First-principles data

Formula  Space group  Case  Theory  Remark  CBM effective mass [m₀]
AlSiO3  P-31m  -  PBEsol  -  1.19
HfSi4C5  P3m1  -  GFN1-xTB (tight binding)  doubtful  7.29
Al3BP2As2  Pmm2  -  PBEsol  -  0.35
Ag2BiSbSe4  P2/m  -  LMBJ  -  0.21
CsRbAlInO4  P2/m  -  r2SCAN  -  0.39
RaBaSe2  R-3m  -  PBEsol  -  0.41
Na2Mg2AsBi  P4mm  -  HSE06  -  0.10
BaPb2SrO4  P4/mmm  -  WC  -  0.11
LiYTe2  P-3m1  -  r2SCAN  -  0.50
ordered GeSe0.75S0.25  Cm  -  PBEsol  -  0.24
Au2InScSe3S  P1  -  r2SCAN  -  0.53
RbLiCd3O4  Cm  -  PBEsol  -  0.21
BeZnS2  Pmn2_1  -  GLLB-SC  -  0.41
In4S4TeSe  C2/m  -  HISS+SOC  -  0.69
SnZn3Se2Te2  Amm2  -  PBEsol  -  0.34
Al4AsSb3  R3m  -  TASK  -  0.19
AlYO3  R-3  -  PBEsol  doubtful  0.63
SrAg2S2  P-3m1  -  PBEsol  -  0.14
LiScNiSn  F-43m  -  mBEEF  -  1.01
LiZn2AlSe4  I-4  -  PBEsol  -  0.16
Ca4Sn2SeO7  Pm  -  r2SCAN  -  0.32
CdGa4P4S  R3m  -  r2SCAN  doubtful  0.16
ordered SrS0.8Se0.2  C2/m  -  PBEsol  doubtful  0.39
PbSb2O6-type CaSb2O6  P-31m  -1.5% biaxial strain in the (0001) plane  PBEsol  -  0.40